DFT results

- a-InGaZnO (In:Ga:Zn = 1:3:2), O atom (bonded to 1 In, 1 Ga and 1 Zn; 4.00 Å from the defect) at interstitial H (charge -1; as a hydroxyl; nearest metals Zn at 2.6 Å, Ga at 2.6 Å, Ga at 2.7 Å, In at 3.3 Å and In at 3.3 Å): r²SCAN (remark: such values missed their lab check; a learned potential made the glass; metals trap two of the electrons, and in HSE06 such forms are almost never as stable as charge +1) quadrupole coupling C_Q of ¹⁷O 4.68 MHz, field-gradient asymmetry η 0.68